Simulation summary

* Sr2Ge in P63/mmc: r2SCAN mean atoms-in-molecules (AIM) basin volume for Sr 22.6 Å^3, mean atoms-in-molecules (AIM) basin volume for Ge 51.3 Å^3
* Y3Au7Ge4 in C2/m: r2SCAN mean atoms-in-molecules (AIM) basin volume for Y 15.6 Å^3, mean atoms-in-molecules (AIM) basin volume for Au 22.1 Å^3, mean atoms-in-molecules (AIM) basin volume for Ge 17.9 Å^3
* ScHfP2 in I41/amd: r2SCAN mean atoms-in-molecules (AIM) basin volume for Sc 10.4 Å^3, mean atoms-in-molecules (AIM) basin volume for Hf 13.3 Å^3, mean atoms-in-molecules (AIM) basin volume for P 24.5 Å^3
* Mg3Zr4 in P63/m: r2SCAN mean atoms-in-molecules (AIM) basin volume for Mg 10.0 Å^3, mean atoms-in-molecules (AIM) basin volume for Zr 32.2 Å^3
* Gd$_{2}$Ti$_{2}$O$_{7}$ in Fd$\bar{3}$m: r2SCAN mean atoms-in-molecules (AIM) basin volume for Gd 14.1 Å^3, mean atoms-in-molecules (AIM) basin volume for Ti 6.8 Å^3, mean atoms-in-molecules (AIM) basin volume for O 12.9 Å^3
* Ca$_{7}$IrN$_{6}$ in Ibam: r2SCAN mean atoms-in-molecules (AIM) basin volume for Ca 13.4 Å^3, mean atoms-in-molecules (AIM) basin volume for Ir 20.5 Å^3, mean atoms-in-molecules (AIM) basin volume for N 18.4 Å^3
* Sr$_{3}$AlHO$_{4}$ in I4/mcm: r2SCAN mean atoms-in-molecules (AIM) basin volume for Sr 16.4 Å^3, mean atoms-in-molecules (AIM) basin volume for Al 3.5 Å^3, mean atoms-in-molecules (AIM) basin volume for O 15.9 Å^3, mean atoms-in-molecules (AIM) basin volume for H 10.7 Å^3
* NaSrTiF$_{6}$ in P2$_{1}$2$_{1}$2$_{1}$: r²SCAN+U mean atoms-in-molecules (AIM) basin volume for Na 8.2 Å^3, mean atoms-in-molecules (AIM) basin volume for Sr 17.2 Å^3, mean atoms-in-molecules (AIM) basin volume for Ti 8.1 Å^3, mean atoms-in-molecules (AIM) basin volume for F 16.4 Å^3
* LaNi$_{4}$Au$_{8}$ in I4/mmm: r2SCAN mean atoms-in-molecules (AIM) basin volume for La 19.2 Å^3, mean atoms-in-molecules (AIM) basin volume for Ni 11.4 Å^3, mean atoms-in-molecules (AIM) basin volume for Au 18.9 Å^3
* Sr$_{3}$Zn$_{2}$Ga$_{2}$ in C2/m: r2SCAN mean atoms-in-molecules (AIM) basin volume for Sr 22.9 Å^3, mean atoms-in-molecules (AIM) basin volume for Zn 36.4 Å^3, mean atoms-in-molecules (AIM) basin volume for Ga 30.7 Å^3
* La$_{3}$C$_{2}$Br$_{3}$ in C222$_{1}$: r²SCAN+rVV10 mean atoms-in-molecules (AIM) basin volume for La 22.6 Å^3, mean atoms-in-molecules (AIM) basin volume for C 15.4 Å^3, mean atoms-in-molecules (AIM) basin volume for Br 37.2 Å^3
* Cs6Au2I3Cl in C2/m: r²SCAN+rVV10 mean atoms-in-molecules (AIM) basin volume for Cs 41.1 Å^3, mean atoms-in-molecules (AIM) basin volume for Au 51.7 Å^3, mean atoms-in-molecules (AIM) basin volume for I 62.7 Å^3, mean atoms-in-molecules (AIM) basin volume for Cl 41.2 Å^3
* Zr$_{3}$CuO in Cmcm: r2SCAN mean atoms-in-molecules (AIM) basin volume for Zr 16.6 Å^3, mean atoms-in-molecules (AIM) basin volume for Cu 21.7 Å^3, mean atoms-in-molecules (AIM) basin volume for O 10.6 Å^3
* MoCrNi$_{2}$ in I4/mmm: r2SCAN mean atoms-in-molecules (AIM) basin volume for Mo 14.2 Å^3, mean atoms-in-molecules (AIM) basin volume for Cr 10.2 Å^3, mean atoms-in-molecules (AIM) basin volume for Ni 12.2 Å^3
* Tl3BS3 in P21/m: r2SCAN mean atoms-in-molecules (AIM) basin volume for Tl 30.5 Å^3, mean atoms-in-molecules (AIM) basin volume for B 4.2 Å^3, mean atoms-in-molecules (AIM) basin volume for S 28.8 Å^3
* Tl2ZnNp3O12 in P-1: r²SCAN+U mean atoms-in-molecules (AIM) basin volume for Tl 35.6 Å^3, mean atoms-in-molecules (AIM) basin volume for Zn 8.5 Å^3, mean atoms-in-molecules (AIM) basin volume for Np 13.8 Å^3, mean atoms-in-molecules (AIM) basin volume for O 15.7 Å^3
* YTaGe in I4/mmm: r2SCAN mean atoms-in-molecules (AIM) basin volume for Y 17.1 Å^3, mean atoms-in-molecules (AIM) basin volume for Ta 18.6 Å^3, mean atoms-in-molecules (AIM) basin volume for Ge 27.6 Å^3
* CaMg3Ga2 in Immm: r2SCAN mean atoms-in-molecules (AIM) basin volume for Ca 15.1 Å^3, mean atoms-in-molecules (AIM) basin volume for Mg 9.5 Å^3, mean atoms-in-molecules (AIM) basin volume for Ga 45.6 Å^3
* CuAuGa$_{2}$ in Imm2: r2SCAN mean atoms-in-molecules (AIM) basin volume for Cu 13.6 Å^3, mean atoms-in-molecules (AIM) basin volume for Au 21.5 Å^3, mean atoms-in-molecules (AIM) basin volume for Ga 14.5 Å^3
* Ag$_{2}$In$_{2}$GeS$_{6}$ in Cc: r2SCAN mean atoms-in-molecules (AIM) basin volume for Ag 21.9 Å^3, mean atoms-in-molecules (AIM) basin volume for In 18.2 Å^3, mean atoms-in-molecules (AIM) basin volume for Ge 12.1 Å^3, mean atoms-in-molecules (AIM) basin volume for S 27.9 Å^3
* Cs$_{2}$HfCl$_{8}$ in C2/m: r²SCAN+rVV10 mean atoms-in-molecules (AIM) basin volume for Cs 38.7 Å^3, mean atoms-in-molecules (AIM) basin volume for Hf 11.4 Å^3, mean atoms-in-molecules (AIM) basin volume for Cl 31.9 Å^3
* MnFe$_{5}$ in Cm: r2SCAN mean atoms-in-molecules (AIM) basin volume for Mn 12.2 Å^3, mean atoms-in-molecules (AIM) basin volume for Fe 12.7 Å^3
* Ca3B2N4 in Immm: r2SCAN mean atoms-in-molecules (AIM) basin volume for Ca 12.7 Å^3, mean atoms-in-molecules (AIM) basin volume for B 3.4 Å^3, mean atoms-in-molecules (AIM) basin volume for N 19.4 Å^3
* FePt$_{9}$Sn$_{2}$ in P4/mmm: r2SCAN mean atoms-in-molecules (AIM) basin volume for Fe 9.6 Å^3, mean atoms-in-molecules (AIM) basin volume for Pt 17.0 Å^3, mean atoms-in-molecules (AIM) basin volume for Sn 13.5 Å^3
* Ti$_{3}$O in P312: r2SCAN mean atoms-in-molecules (AIM) basin volume for Ti 14.7 Å^3, mean atoms-in-molecules (AIM) basin volume for O 10.0 Å^3
* Ti$_{2}$PdCuGa$_{2}$ in P$\bar{6}$m2: r2SCAN mean atoms-in-molecules (AIM) basin volume for Ti 11.0 Å^3, mean atoms-in-molecules (AIM) basin volume for Pd 19.8 Å^3, mean atoms-in-molecules (AIM) basin volume for Cu 15.7 Å^3, mean atoms-in-molecules (AIM) basin volume for Ga 16.1 Å^3
* Ba$_{2}$Co$_{3}$F$_{10}$ in C2/m: r²SCAN+U mean atoms-in-molecules (AIM) basin volume for Ba 22.9 Å^3, mean atoms-in-molecules (AIM) basin volume for Co 9.1 Å^3, mean atoms-in-molecules (AIM) basin volume for F 13.3 Å^3
* UPb2Tl2S6 in C2/m, no. 12: r²SCAN+rVV10 mean atoms-in-molecules (AIM) basin volume for Tl 31.1 Å^3, mean atoms-in-molecules (AIM) basin volume for Pb 24.7 Å^3, mean atoms-in-molecules (AIM) basin volume for U 17.5 Å^3, mean atoms-in-molecules (AIM) basin volume for S 30.0 Å^3
* La$_{4}$Co$_{3}$In$_{16}$ in P4/mmm: r2SCAN mean atoms-in-molecules (AIM) basin volume for La 23.4 Å^3, mean atoms-in-molecules (AIM) basin volume for Co 16.5 Å^3, mean atoms-in-molecules (AIM) basin volume for In 25.4 Å^3
* Ti$_{2}$Pd$_{2}$Pt$_{5}$ in C2/m: r2SCAN mean atoms-in-molecules (AIM) basin volume for Ti 9.0 Å^3, mean atoms-in-molecules (AIM) basin volume for Pd 14.8 Å^3, mean atoms-in-molecules (AIM) basin volume for Pt 17.6 Å^3
* BaPd2In in Pmmn: r2SCAN mean atoms-in-molecules (AIM) basin volume for Ba 29.1 Å^3, mean atoms-in-molecules (AIM) basin volume for Pd 25.0 Å^3, mean atoms-in-molecules (AIM) basin volume for In 24.5 Å^3
* W$_{2}$Ir$_{2}$PtB$_{5}$ in Imm2: r2SCAN mean atoms-in-molecules (AIM) basin volume for W 12.1 Å^3, mean atoms-in-molecules (AIM) basin volume for Ir 16.2 Å^3, mean atoms-in-molecules (AIM) basin volume for Pt 17.0 Å^3, mean atoms-in-molecules (AIM) basin volume for B 6.8 Å^3